{"compound": "C49-TiSi2(010)/Si(001):As_Si, interface site", "system": "incorporated dose: 1.69x10^14 at/cm2", "method": "DFT-r2SCAN", "remark": "the contact is strongly strained; the reference site may not be converged; an idealized interface; this method failed its lab check", "energy change on moving the impurity from bulk silicon to the interface [eV]": -1.45, "segregation energy referenced to the C49-TiSi2 interior (negative favours the interface) [eV]": -1.40, "transfer energy of the impurity from bulk Si to bulk C49-TiSi2 [eV]": -0.05}